Calculated properties

hexagonal Cs7 O1 in P-6m2 was studied in r2SCAN, where its shear modulus of elasticity equals 0.8 GPa, its Young's modulus of elasticity equals 2.1 GPa, its transverse contraction ratio equals 0.32, its calculated density equals 2.09 g/cm^3, its incompressibility K equals 2.0 GPa and its A^U equals 0.00.

Within r2SCAN, rhombohedral Al7 Mg6 in R-3m is found to have a shear modulus of elasticity of 25.7 GPa, a Young's modulus of elasticity of 67.7 GPa, a transverse contraction ratio of 0.32, a calculated density of 2.24 g/cm^3, an incompressibility K of 61.1 GPa and an A^U of 0.44.